Computed values

Q: What does rVV10 give for NiMnO2F2 (Cmmm) (remark: not the ground state)?
A: The density of states within about 0.2 eV of the Fermi level is 0.666 states/eV per atom, the spin polarisation near the Fermi level is 82.42 %, the shear modulus (Hill average) is 45.36 GPa, the Young's modulus (Hill average) is 122.5 GPa, the largest spin moment on one atom is 3.096 μB and the Poisson's ratio (Hill average) is 0.351.

Q: What does DFT-PBEsol give for MgHf3N4 (I4/mmm, no. 139) (under uniaxial strain of +2.25% in the [001] direction, other dimensions fixed)?
A: The density of states within about 0.2 eV of the Fermi level is 0.196 states/eV per atom, the energy relative to the unstrained cell is 8.363 meV/atom and the uniaxial stress, positive in tension is 10.48 GPa.

Task: estimate the WC result for HfZr7 (Immm, no. 71).
Answer: density of states within about 0.2 eV of the Fermi level 1.097 states/eV per atom

Q: What does HLE17 give for LaAuCu2 (Amm2, no. 38)?
A: The density of states within about 0.2 eV of the Fermi level is 0.742 states/eV per atom.

Q: What does DFT (LDA) give for Ti2Ni2In (P4/mbm, no. 127)?
A: The density of states within about 0.2 eV of the Fermi level is 0.658 states/eV per atom.

Task: estimate the DFT-PBEsol result for Ba2Pt6Si (C2/m, no. 12).
Answer: density of states within about 0.2 eV of the Fermi level 0.319 states/eV per atom, shear modulus (Hill average) 44.89 GPa, Young's modulus (Hill average) 121.3 GPa, Poisson's ratio (Hill average) 0.351, longitudinal speed of sound in a polycrystal 3.711 km/s and transverse speed of sound in a polycrystal 1.779 km/s

Task: estimate the WC result for NbTi2O6 (P-31m, no. 162).
Answer: density of states within about 0.2 eV of the Fermi level 0.714 states/eV per atom and largest spin moment on one atom 0.000 μB

Q: What does DFT-PBEsol give for NbRuCoPt (Pmmm, no. 47)?
A: The density of states within about 0.2 eV of the Fermi level is 0.695 states/eV per atom and the mean Fermi velocity is 3.943 10⁵ m/s.

Q: What does r2SCAN+SOC give for Cu3Se2 (R32, no. 155) (4 GPa)?
A: The density of states within about 0.2 eV of the Fermi level is 0.808 states/eV per atom.

Q: What does TM give for Bi2O2Te (I4/mmm, no. 139) (+0.5% strain applied along the [110] axis)?
A: The density of states within about 0.2 eV of the Fermi level is 0.050 states/eV per atom.

Q: What does DFT-PBEsol give for Sc2Zn (I4/mmm)?
A: The density of states within about 0.2 eV of the Fermi level is 1.420 states/eV per atom, the mean Fermi velocity is 1.840 10⁵ m/s, the shear modulus (Hill average) is 41.45 GPa, the Young's modulus (Hill average) is 103.8 GPa, the elastic constant C11 is 108.3 GPa and the elastic constant C12 is 45.05 GPa.

Task: estimate the DFT-PBEsol result for SrIr2P2 (I4/mmm) (-3% uniaxial strain along [110]).
Answer: density of states within about 0.2 eV of the Fermi level 0.389 states/eV per atom, energy relative to the unstrained cell 16.39 meV/atom and uniaxial stress, positive in tension -10.01 GPa

Task: estimate the optB88-vdW result for LaCoGa5 (P4/mmm, no. 123).
Answer: density of states within about 0.2 eV of the Fermi level 0.364 states/eV per atom

Task: estimate the DFT-PBEsol result for ZrPd3Ge2Si2 (Pm, no. 6).
Answer: density of states within about 0.2 eV of the Fermi level 0.366 states/eV per atom, shear modulus (Hill average) 31.60 GPa, Young's modulus (Hill average) 88.06 GPa, Poisson's ratio (Hill average) 0.393, longitudinal speed of sound in a polycrystal 4.723 km/s and transverse speed of sound in a polycrystal 1.981 km/s

Q: What does DFT (r2SCAN) give for Ba2CoZnSe6 (Fm-3m, no. 225) (remark: doubtful)?
A: The density of states within about 0.2 eV of the Fermi level is 1.123 states/eV per atom.

Task: estimate the DFT-PBEsol result for Sr2Fe3O5 (Cmmm).
Answer: density of states within about 0.2 eV of the Fermi level 0.642 states/eV per atom, spin polarisation near the Fermi level -54.80 % and largest spin moment on one atom 2.830 μB

Q: What does HISS give for Ta2TiMoSi4 (Pmm2, no. 25) (+1% strain applied along the [010] axis)?
A: The density of states within about 0.2 eV of the Fermi level is 0.299 states/eV per atom, the energy relative to the unstrained cell is 1.514 meV/atom and the uniaxial stress, positive in tension is 2.675 GPa.

Task: estimate the DFT (r2SCAN) result for HfRu2Cu (P4/mmm, no. 123) (8 GPa).
Answer: density of states within about 0.2 eV of the Fermi level 1.015 states/eV per atom and mean Fermi velocity 3.679 10⁵ m/s

Q: What does DFT (r2SCAN) give for Co2FeNi6 (C2/m, no. 12)?
A: The density of states within about 0.2 eV of the Fermi level is 0.848 states/eV per atom, the spin polarisation near the Fermi level is -69.10 % and the largest spin moment on one atom is 3.032 μB.

Q: What does DFT (r2SCAN) give for Al3Cu4 (I4/mmm, no. 139) (keeping the Ti3Cu4 lattice)?
A: The density of states within about 0.2 eV of the Fermi level is 0.185 states/eV per atom.

Q: What does TASK give for V3Te2Se4 (Cm, no. 8) (under uniaxial strain of +2% in the [010] direction, other dimensions fixed)?
A: The density of states within about 0.2 eV of the Fermi level is 0.443 states/eV per atom.

Q: What does DFT-PBEsol give for La4AuAg2Ga (R-3m, no. 166)?
A: The density of states within about 0.2 eV of the Fermi level is 0.936 states/eV per atom.

Task: estimate the r2SCAN+rVV10 result for V4N (Pm-3m, no. 221) ((110)-plane biaxial strain: -1%).
Answer: density of states within about 0.2 eV of the Fermi level 1.070 states/eV per atom, energy relative to the unstrained cell -1.294 meV/atom and mean in-plane stress, positive in tension 0.875 GPa

Task: estimate the DFT-PBEsol result for Eu2SiN2O2 (P-3m1, no. 164).
Answer: density of states within about 0.2 eV of the Fermi level 1.476 states/eV per atom, spin polarisation near the Fermi level 99.85 % and largest spin moment on one atom 6.019 μB

Task: estimate the DFT (r2SCAN) result for Cr2Ru (Fd-3m) (at 3 GPa).
Answer: density of states within about 0.2 eV of the Fermi level 0.739 states/eV per atom

Q: What does optB88-vdW give for Pt3TeS3Se2 (P3m1, no. 156)?
A: The density of states within about 0.2 eV of the Fermi level is 0.211 states/eV per atom.

Task: estimate the DFT (r2SCAN) result for HfPdP (P-62m, no. 189) (keeping the HfPdAs lattice).
Answer: density of states within about 0.2 eV of the Fermi level 0.531 states/eV per atom

Q: What does HSEsol give for Sc2OsCu (P4/mmm, no. 123)?
A: The density of states within about 0.2 eV of the Fermi level is 0.416 states/eV per atom, the mean Fermi velocity is 6.145 10⁵ m/s, the shear modulus (Hill average) is 59.16 GPa, the Young's modulus (Hill average) is 152.3 GPa, the elastic constant C11 is 238.1 GPa and the elastic constant C12 is 78.85 GPa.

Q: What does DFT-PBEsol give for MnFe2Pb3 (Cmmm, no. 65)?
A: The density of states within about 0.2 eV of the Fermi level is 0.806 states/eV per atom, the spin polarisation near the Fermi level is -43.63 % and the largest spin moment on one atom is 3.297 μB.

Task: estimate the hybrid DFT (HSE06) result for Y3Co2Sn3 (C2/m, no. 12).
Answer: density of states within about 0.2 eV of the Fermi level 0.412 states/eV per atom

Task: estimate the DFT (r2SCAN) result for MoC (P63/mmc).
Answer: density of states within about 0.2 eV of the Fermi level 0.322 states/eV per atom, mean Fermi velocity 3.704 10⁵ m/s, shear modulus (Hill average) 93.22 GPa, Young's modulus (Hill average) 252.3 GPa, energy relative to the WC type structure 165.0 meV/atom and Poisson's ratio (Hill average) 0.353
Experiment gives MoC (hexagonal) a Poisson's ratio of 0.204.

Task: estimate the DFT (LDA) result for Sc5In4Ge (P4/mmm).
Answer: density of states within about 0.2 eV of the Fermi level 1.080 states/eV per atom